First-principles data

With transition-state theory on PBEsol with r2SCAN+rVV10's prefactor, we obtain for a lone Cu adatom on an Ta-doped Cu(100) surface (1/4 of top-layer sites substituted) (remark: not checked against measurements; the adatom is partly embedded, or the surface buckles under it; the added element's arrangement is assumed; the prefactor is assumed, and may be tenfold off) a rate per path of exchange with a surface atom (25 °C) of 4.3e+08 s⁻¹, a rate per path of exchange with a surface atom (100 °C) of 2.8e+09 s⁻¹, a rate per path of exchange with a surface atom (250 °C) of 2.3e+10 s⁻¹ and a rate per path of exchange with a surface atom (400 °C) of 7.3e+10 s⁻¹.